DFT results

The (110) surface of TiNb (space group Pm-3m) (4.6 Å thin film) was studied in hybrid DFT (HSE06), where its work function equals 4.4 eV.
The (010) surface of La₂PdGe₂ (space group C2/m) (6.6 Å thin film) was studied in DFT (r2SCAN), where its work function equals 3.3 eV.
Within GAM, the (001) surface of AgSn₂Bi (space group Cmcm) (17.1 Å thin film) is found to have a work function of 3.9 eV.
The (10-10) surface of PtB (space group P-3m1) (10.6 Å film) was studied in DFT-PBEsol, where its work function equals 5.4 eV.